DFT results

At the PET-OMat-S (machine-learned potential) level, Ba2MgBi2 [Cmc21] (-2.4% uniaxial strain along [010], other dimensions held) shows an E(ε) − E(0) of 3.127 meV per atom and a uniaxial normal stress (compression negative) of -1.030 GPa.
According to rigid-ion Morse (force field), ordered Zr₀.₇₅Ti₀.₂₅O₂ [#121] (+0.8% (001) biaxial strain) has an E(ε) − E(0) of 2.732 meV per atom and a mean in-plane stress σ∥ (positive = tensile) of 4.814 GPa.
According to r²SCAN+D3(BJ), θ-Al₂Cu [#140] (-2.4% (100) biaxial strain) (remark: doubtful) has an E(ε) − E(0) of 12.50 meV per atom.
At the GGA-PBEsol level, AgZnGaS₃ [#8] (+2% (001) biaxial strain) shows an E(ε) − E(0) of 4.342 meV per atom and a mean in-plane stress σ∥ (positive = tensile) of 1.840 GPa.
According to SevenNet-l3i5+D3(BJ) (machine-learned potential), ordered Hf₀.₇₅Zr₀.₂₅S₂ [#166] (+2.4% [1-100] uniaxial strain) has an E(ε) − E(0) of 4.467 meV per atom and a uniaxial normal stress (compression negative) of 2.698 GPa.
At the r²SCAN level, PbSnTeSe [Pmm2] (-1.5% uniaxial strain along [100]) shows an E(ε) − E(0) of 1.065 meV per atom and a uniaxial normal stress (compression negative) of -0.733 GPa.
According to MACE-MPA-0 (machine-learned potential), ScAgCu₂F₈ [#82] (+3.6% (001) biaxial strain) has an E(ε) − E(0) of 12.55 meV per atom and a mean in-plane stress σ∥ (positive = tensile) of 4.306 GPa.
At the GGA-PBEsol level, LaMnNP [#129] (+3% (001) biaxial strain) shows an E(ε) − E(0) of 20.56 meV per atom and a mean in-plane stress σ∥ (positive = tensile) of 7.126 GPa.
According to MEAM (force field), TiPd₂ [#139] (+3% [100] uniaxial strain) has an E(ε) − E(0) of 2.199 meV per atom and a uniaxial normal stress (compression negative) of 1.200 GPa.
At the MACE-MPA-0 (machine-learned potential) level, MnCoFe2 [P4/mmm] (-0.75% uniaxial strain along [001]) shows an E(ε) − E(0) of 0.255 meV per atom and a uniaxial normal stress (compression negative) of -0.973 GPa.
At the GAM level, CdHg3S4 [R3m] (+1.2% uniaxial strain along [11-20]) shows an E(ε) − E(0) of 0.436 meV per atom and a uniaxial normal stress (compression negative) of 0.521 GPa.
At the PET-OMat-S (machine-learned potential) level, Ga₂Al₂N₃P [#8] (-2% [001] uniaxial strain) shows an E(ε) − E(0) of 3.154 meV per atom and a uniaxial normal stress (compression negative) of -3.794 GPa.
According to SOGGA, ordered HgS₀.₂Se₀.₂Te₀.₆ [#160] (-0.8% (0001) biaxial strain) has an E(ε) − E(0) of 0.997 meV per atom and a mean in-plane stress σ∥ (positive = tensile) of -0.630 GPa.
At the PET-OMat-S (machine-learned potential) level, Cs₂CaMn₂Te₄ [#12] (+2.4% biaxial strain in (010), no Poisson relaxation) shows an E(ε) − E(0) of 5.285 meV per atom and a mean in-plane stress σ∥ (positive = tensile) of 0.861 GPa.
According to PET-OMat-S (machine-learned potential), Ir₂Co₅ [#166] (+2.25% biaxial strain in (0001), no Poisson relaxation) has an E(ε) − E(0) of 20.27 meV per atom and a mean in-plane stress σ∥ (positive = tensile) of 11.18 GPa.
At the GGA-PBEsol level, TlSe-type InGaTe2 [I4/mcm] (-1% biaxial strain in the (100) plane) shows an E(ε) − E(0) of 1.373 meV per atom and a mean in-plane stress σ∥ (positive = tensile) of -0.693 GPa.
At the r²SCAN level, sodium antimonate (NaSbO₃) [#63] (+1% [010] uniaxial strain) shows an E(ε) − E(0) of 0.936 meV per atom and a uniaxial normal stress (compression negative) of 2.830 GPa.
According to r²SCAN, silica (SiO₂) [#182] (-1% [1-100] uniaxial strain) has an E(ε) − E(0) of 0.567 meV per atom and a uniaxial normal stress (compression negative) of -0.716 GPa.
According to optB88-vdW, CsRbBrI [P4/mmm] (-1% uniaxial strain along [100]) has an E(ε) − E(0) of 0.084 meV per atom and a uniaxial normal stress (compression negative) of -0.053 GPa.
According to MACE-MPA-0 (machine-learned potential), L12 Fe₃Pt (+1.5% [110] uniaxial strain) has an E(ε) − E(0) of 0.734 meV per atom and a uniaxial normal stress (compression negative) of 1.002 GPa.
According to GGA-PBEsol, hexagonal InGaO₃ [#194] (under +0.75% shear between [1-100] and [0001]) has an E(ε) − E(0) of 0.188 meV per atom and a shear stress τ of 0.693 GPa.
According to GGA-PBEsol, ordered CdHf₀.₅Ti₀.₅O₃ [#146] (+3% [0001] uniaxial strain) has an E(ε) − E(0) of 4.767 meV per atom and a uniaxial normal stress (compression negative) of 4.385 GPa.
According to PET-OMat-S (machine-learned potential), LuPt2Al2 [P4/nmm] (+2% uniaxial strain along [110]) has an E(ε) − E(0) of 2.504 meV per atom and a uniaxial normal stress (compression negative) of 2.058 GPa.
According to rVV10, C₁₄H₁₄N₄O₄ [#2] (+3% biaxial strain in (001), no Poisson relaxation) has an E(ε) − E(0) of 2.831 meV per atom and a mean in-plane stress σ∥ (positive = tensile) of 1.481 GPa.
At the GGA-PBEsol level, K₂TeBrCl₅ [#107] (uniaxial strain ∥ [100]: +2.4%, transverse dimensions constant) shows an E(ε) − E(0) of 0.205 meV per atom and a uniaxial normal stress (compression negative) of 0.513 GPa.
According to MACE-MPA-0 (machine-learned potential), CrRhPd₆ [#123] (-3% biaxial strain in (110), no Poisson relaxation) has an E(ε) − E(0) of 31.83 meV per atom and a mean in-plane stress σ∥ (positive = tensile) of -12.35 GPa.
At the SevenNet-l3i5 (machine-learned potential) level, MoPt2 [Immm] (-1% biaxial strain in the (010) plane) shows an E(ε) − E(0) of 2.314 meV per atom and a mean in-plane stress σ∥ (positive = tensile) of -2.442 GPa.
According to MACE-MPA-0 (machine-learned potential), stannite-type CuMn₂InSe₄ [#121] (-0.5% [110] uniaxial strain) has an E(ε) − E(0) of 0.080 meV per atom and a uniaxial normal stress (compression negative) of -0.199 GPa.
According to PET-MAD-S 1.6 (machine-learned potential), CsBe₄As₃ [#123] (+3% [001] uniaxial strain) has an E(ε) − E(0) of 3.467 meV per atom and a uniaxial normal stress (compression negative) of 1.974 GPa.
At the GGA-PBEsol level, Mg₆SeS₂Te₃ [#157] (+1% biaxial strain in (0001), no Poisson relaxation) shows an E(ε) − E(0) of 1.658 meV per atom and a mean in-plane stress σ∥ (positive = tensile) of 0.948 GPa.
According to GFN1-xTB (tight binding), Ru7Pt [Fmm2] (+2% uniaxial strain along [010], other dimensions held) has an E(ε) − E(0) of 6.948 meV per atom and a uniaxial normal stress (compression negative) of 6.322 GPa.
According to PET-MAD-S 1.6 (machine-learned potential), SrCaIrRh₃ [#160] (+3% (11-20) biaxial strain) has an E(ε) − E(0) of 19.65 meV per atom and a mean in-plane stress σ∥ (positive = tensile) of 5.391 GPa.